H-terminated Si₀.₅Ge₀.₅(100)-(2×1) (one H per dimer atom) after addition of 0.8 HCl per nm², recoil ejection of SiH2 from the surface, center-of-mass impulse on SiH₂ along the outward normal, with its Si atom 1.84 Å below the highest atom and 2 Si-Si bonds to the substrate, cell area 1.22 nm², T = 0 K; PBEsol on r2SCAN geometries (remark: not checked against measurements); frozen-atom removal energy (to take neutral SiH2 far away with every atom frozen) 5.11 eV